Computed values

1. Na3Ga3TeO14As2 in P321, no. 150: DFT-PBEsol magnetic moment per atom 0.00 μB per atom
2. BiGaB2O6 in C2, no. 5: r²SCAN+rVV10 magnetic moment per atom 0.00 μB per atom
3. ScPb5NaO12 in P21/m, no. 11: r²SCAN+rVV10 magnetic moment per atom 0.00 μB per atom
4. Sm2Sr21O24 in P2/m, no. 10: DFT-r2SCAN (remark: 4f moments left out) magnetic moment per atom 0.00 μB per atom
5. CoAc2 in Pnma, no. 62: DFT-r2SCAN magnetic moment per atom 0.00 μB per atom
6. Al3YC3 in P63mc, no. 186: DFT-r2SCAN magnetic moment per atom 0.00 μB per atom
7. PbTaZr2LuC3 in P63mc, no. 186: DFT-r2SCAN magnetic moment per atom 0.00 μB per atom
8. ThLi2Ge2 in P21/m, no. 11: DFT-r2SCAN magnetic moment per atom 0.00 μB per atom
9. Zr15N16 in Pmma, no. 51: DFT-r2SCAN magnetic moment per atom 0.00 μB per atom
10. BeCu2Mg3 in Fd-3m, no. 227: DFT-r2SCAN magnetic moment per atom 0.00 μB per atom
11. W3Te2S4 in C2, no. 5: r²SCAN+rVV10 magnetic moment per atom 0.00 μB per atom
12. ReNbO6 in P21, no. 4: r²SCAN+rVV10 magnetic moment per atom 0.00 μB per atom
13. TaCu2RbS4 in C2/m, no. 12: DFT-r2SCAN magnetic moment per atom 0.00 μB per atom
14. Ga2Ge2O7 in P21/c, no. 14: DFT-r2SCAN magnetic moment per atom 0.00 μB per atom
15. SnSc16Si15O56 in R-3c, no. 167: DFT-r2SCAN magnetic moment per atom 0.00 μB per atom
16. Ti8C3N4 in R-3m, no. 166: DFT-r2SCAN magnetic moment per atom 0.00 μB per atom